Simulation summary

Task: estimate the transition-state theory on PBEsol with r²SCAN+rVV10's prefactor result for a single Ru adatom on one layer of pseudomorphic Ta on W(110) (remark: not checked against measurements; the added element's arrangement is assumed).
Answer: k_hop per path along the easiest direction (T = 25 °C) 0.53 s⁻¹, k_hop per path along the easiest direction (T = 100 °C) 180 s⁻¹, k_hop per path along the easiest direction (T = 250 °C) 130000 s⁻¹ and k_hop per path along the easiest direction (T = 400 °C) 5.2e+06 s⁻¹

Q: What does transition-state theory on PBEsol with r²SCAN+rVV10's prefactor give for an isolated Ag adatom on Ag(111) biaxially stretched by 3% (remark: not checked against measurements; only a scale, as the barrier is under 3 kT)?
A: The k_hop per path along the easiest direction (T = 25 °C) is 7.9e+10 s⁻¹, the k_hop per path along the easiest direction (T = 100 °C) is 1.4e+11 s⁻¹, the k_hop per path along the easiest direction (T = 250 °C) is 2.7e+11 s⁻¹ and the k_hop per path along the easiest direction (T = 400 °C) is 3.9e+11 s⁻¹.

Q: What does transition-state theory on PBEsol with r²SCAN+rVV10's prefactor give for an individual Sn atom on the (110) surface of Mo (remark: the same calculation in r2SCAN+rVV10 missed its lab check on barriers)?
A: The k_hop per path along the easiest direction (T = 25 °C) is 130000 s⁻¹, the k_hop per path along the easiest direction (T = 100 °C) is 3.6e+06 s⁻¹, the k_hop per path along the easiest direction (T = 250 °C) is 1.6e+08 s⁻¹ and the k_hop per path along the easiest direction (T = 400 °C) is 1.3e+09 s⁻¹.

Q: What does transition-state theory on RPBE with r²SCAN+rVV10's prefactor give for a single Ru adatom on Cu(111) with Pd in a quarter of its top layer (remark: not checked against measurements; the added element's arrangement is assumed; only a scale, as the barrier is under 3 kT)?
A: The k_hop per path along the easiest direction (T = 400 °C) is 9.3e+10 s⁻¹.

Q: What does transition-state theory on r²SCAN+rVV10 give for a single Ti adatom on Pt(111) (remark: this method missed its lab check on barriers; the program warned about an electronic state)?
A: The k_hop per path along the easiest direction (T = 25 °C) is 3.1e+08 s⁻¹, the k_hop per path along the easiest direction (T = 100 °C) is 2.1e+09 s⁻¹, the k_hop per path along the easiest direction (T = 250 °C) is 1.8e+10 s⁻¹ and the k_hop per path along the easiest direction (T = 400 °C) is 6.1e+10 s⁻¹.

Task: estimate the transition-state theory on PBEsol with r²SCAN+rVV10's prefactor result for a single Ir adatom on Ta(100) (remark: the same calculation in r2SCAN+rVV10 missed its lab check on barriers).
Answer: k_hop per path along the easiest direction (T = 25 °C) 1e-27 s⁻¹, k_hop per path along the easiest direction (T = 100 °C) 8.3e-20 s⁻¹, k_hop per path along the easiest direction (T = 250 °C) 8.8e-11 s⁻¹ and k_hop per path along the easiest direction (T = 400 °C) 8.9e-06 s⁻¹

Task: estimate the transition-state theory on PBEsol result for a single Cu adatom on Rh(111) under 1.5% of biaxial compression (remark: not checked against measurements).
Answer: k_hop per path along the easiest direction (T = 25 °C) 2.1e+10 s⁻¹ and k_hop per path along the easiest direction (T = 100 °C) 5.2e+10 s⁻¹

Task: estimate the transition-state theory on r²SCAN+rVV10 result for a single C adatom on Ir(111) (remark: this method missed its lab check on barriers).
Answer: k_hop per path along the easiest direction (T = 25 °C) 2.8 s⁻¹, k_hop per path along the easiest direction (T = 100 °C) 950 s⁻¹, k_hop per path along the easiest direction (T = 250 °C) 750000 s⁻¹ and k_hop per path along the easiest direction (T = 400 °C) 3e+07 s⁻¹

Task: estimate the transition-state theory on PBEsol with r²SCAN+rVV10's prefactor result for an individual Mg atom on the (0001) surface of Ru (remark: the same calculation in r2SCAN+rVV10 missed its lab check on barriers; only a scale, as the barrier is under 3 kT).
Answer: k_hop per path along the easiest direction (T = 25 °C) 2.1e+11 s⁻¹, k_hop per path along the easiest direction (T = 100 °C) 3.4e+11 s⁻¹, k_hop per path along the easiest direction (T = 250 °C) 5.8e+11 s⁻¹ and k_hop per path along the easiest direction (T = 400 °C) 7.9e+11 s⁻¹

Task: estimate the transition-state theory on RPBE with r²SCAN+rVV10's prefactor result for a lone Nb ad-atom directly on TiN(100), with no layer in between (remark: the same calculation in r2SCAN+rVV10 missed its lab check on barriers; the program warned about an electronic state).
Answer: k_hop per path along the easiest direction (T = 25 °C) 5.3e+06 s⁻¹, k_hop per path along the easiest direction (T = 100 °C) 7e+07 s⁻¹, k_hop per path along the easiest direction (T = 250 °C) 1.4e+09 s⁻¹ and k_hop per path along the easiest direction (T = 400 °C) 7e+09 s⁻¹

Task: estimate the transition-state theory on HSE06//r²SCAN+rVV10 with r²SCAN+rVV10's prefactor result for a single Cu adatom on Si(111), with one H on each top Si atom (remark: the same calculation in r2SCAN+rVV10 missed its lab check on barriers; the adatom is metastable, as it's lower once it enters or rearranges the surface; the program warned about an electronic state; only a scale, as the barrier is under 3 kT).
Answer: k_hop per path along the easiest direction (T = 25 °C) 4.1e+11 s⁻¹, k_hop per path along the easiest direction (T = 100 °C) 6e+11 s⁻¹, k_hop per path along the easiest direction (T = 250 °C) 9.4e+11 s⁻¹ and k_hop per path along the easiest direction (T = 400 °C) 1.2e+12 s⁻¹

Task: estimate the transition-state theory on RPBE result for an isolated Mo adatom on Co(0001) with 25% Sb in the top layer (remark: not checked against measurements; the adatom is metastable, as it's lower once it enters or rearranges the surface; the added element's arrangement is assumed).
Answer: k_hop per path along the easiest direction (T = 25 °C) 7200 s⁻¹, k_hop per path along the easiest direction (T = 100 °C) 360000 s⁻¹, k_hop per path along the easiest direction (T = 250 °C) 3e+07 s⁻¹ and k_hop per path along the easiest direction (T = 400 °C) 3.6e+08 s⁻¹